According to r²SCAN, Ni2Ir (P-6m2, No. 187) (remark: doubtful) has a frequency of the lowest Γ-point optical mode (negative values denote imaginary frequencies) of -196.1 cm⁻¹.
At the CAM-B3LYP level, BeAg2TiSe4 (I-4) (at 2 GPa) shows a frequency of the lowest Γ-point optical mode (negative values denote imaginary frequencies) of 37.98 cm⁻¹.